DFT results

PBEsol predicts that cubic ZrPdAuSn [F-43m] (fixed ZrPdCuSn cell) (remark: doubtful) has a mean Fermi velocity of 6.573 10⁵ m/s. r2SCAN+rVV10 gives tetragonal Rh3Cu [P4/mmm] (remark: doubtful) a mean Fermi velocity of 4.037 10⁵ m/s.